amorphous GaZnO_x (Ga/Zn = 1/5), Zn atom (with a share of the trapped electrons; neighbours O at 1.97, 1.98 and 2.16 Å; nearest metal Zn at 2.48 Å; 1.66 Å from the defect) at an O vacancy holding one H (charge -1; as H on metal; the missing O was bonded to 4 Zn; nearest metals Zn at 1.6 Å, Zn at 1.7 Å, Zn at 1.7 Å, Zn at 2.2 Å and Zn at 3.5 Å) by r²SCAN (remark: such values missed their lab check; a learned potential made the glass; metals trap two of the electrons, and in HSE06 such forms are almost never as stable as charge +1) => quadrupole coupling C_Q of ⁶⁷Zn 19.7 MHz, field-gradient asymmetry η 0.78
amorphous InZnO_x (In/Zn = 1/5), Zn atom (bonded to 3 O; 3.54 Å from the defect) at an O vacancy with one H 4.0 Å away (charge -1; as H on metal; the missing O was bonded to 4 Zn; the metals nearest to the vacant site are In at 1.9 Å, Zn at 2.0 Å, Zn at 2.0 Å, Zn at 2.0 Å and In at 3.2 Å) by r²SCAN (remark: such values missed their lab check; a learned potential made the glass; it may ionize in a larger cell; metals trap two of the electrons, and in HSE06 such forms are almost never as stable as charge +1) => quadrupole coupling C_Q of ⁶⁷Zn 50.3 MHz, field-gradient asymmetry η 0.53
amorphous GaZnO_x (Ga/Zn = 1/2), Zn atom (bonded to 4 O; to 5 O without the defect; 3.68 Å from the defect) at interstitial H (charge +1; as a hydroxyl; nearest metals Zn at 2.3 Å, Zn at 2.5 Å, Ga at 2.6 Å, Zn at 2.8 Å and Zn at 2.9 Å) by HSE06 on r2SCAN geometries (remark: such values missed their lab check; a learned potential made the glass) => quadrupole coupling C_Q of ⁶⁷Zn 15.7 MHz
amorphous In-Zn oxide (In:Zn = 1:2), Zn atom (bonded to 4 O; 3.94 Å from the defect) at an O vacancy holding one H (charge +1; as H on metal; the missing O was bonded to 2 In and 2 Zn; nearest metals Zn at 1.9 Å, In at 2.0 Å, Zn at 2.3 Å, In at 2.4 Å and Zn at 3.3 Å) by r²SCAN (remark: such values missed their lab check; a learned potential made the glass; the sign means little, as η is near 1) => quadrupole coupling C_Q of ⁶⁷Zn -11.4 MHz, field-gradient asymmetry η 0.91